Calculated properties

Within r2SCAN+D3(BJ), a sheet of ZrSnS2Se2 (space group C2/m) (1 layer) is found to have a cleavage energy E$_{cl}$ of 0.30 J/m2.

Within r2SCAN+D3(BJ), a Sb atom occupying a Te lattice site in a sheet of Te$_{2}$As$_{2}$Se (1 of 24 replaced) is found to have an E$_{vac}$ − E$_{F}$ of 5.11 eV.

Within DFT-r2SCAN, Zr$_{3}$PdZn$_{2}$ (space group P4/mmm) is found to have a cell volume per atom of 18.4 Å³ per atom.

Within HSE06+D3(BJ), a Sb atom occupying a S lattice site (site 5 of 10) in Ta$_{2}$NbMo$_{2}$S$_{10}$ (space group P1) (1 of 20 replaced) is found to have a density of electronic states g(E) within roughly 0.4 eV on either side of the Fermi level of 0.266 states/eV per atom.

Within DFT-HSE06, the (010) TlFeBr$_{3}$ surface (space group Pnma) (d$_{slab}$ = 7.6 Å) is found to have a computed band gap of 2.88 eV.

The (100) surface of La5NS4 (space group R-3m) (13.6 Å film) was studied in r2SCAN+D3(BJ), where its density of electronic states g(E) within roughly 0.2 eV on either side of the Fermi level equals 0.504 states/eV per atom.

Within DFT-r2SCAN, Pd substituting for Ti in TiS2 (space group I41/amd) (1 in 8) is found to have a cell parameter a of 6.947 Å, a c-axis lattice parameter of 9.779 Å, an average nearest-neighbor distance at the 6-coordinate dopant site of 2.411 Å and a ΔV/V (per-atom volumes) of 0.090 %.

Within DFT-r2SCAN, an As atom occupying a S lattice site (site 2 of 3) in a sheet of ordered SnS$_{1.2}$Se$_{0.8}$ (1 of 12 replaced) (remark: doubtful) is found to have a net μ$_{spin}$ per cell of 0.333 μB and a largest atomic spin magnetic moment of 0.089 μB.